Calculated properties

## amorphous SiO2 with 4.1 OH per nm², reaction O-[C5H10F3Si]* + HfCl4 → O-HfCl3* + [C5H10F3Si]Cl at a full inhibitor layer of (dimethylamino)dimethyl(3,3,3-trifluoropropyl)silane (bound by SiMe2(C2H4CF3)(NMe2) + H* → SiC5H10F3* + C2H7N; 2.1 per nm²), less one molecule per cell,, 1.45 nm² cell
r²SCAN+rVV10 results
remark: one patch of a glass that a learned potential made; the slab has a lower form
Bader partial charge on the reacting O atom in the transition-state structure: -1.61 e
Bader partial charge on the reacting Si atom in the transition-state structure: 2.90 e
Bader partial charge on the reacting Hf atom in the transition-state structure: 2.54 e
Bader partial charge on the reacting Cl atom in the transition-state structure: -0.66 e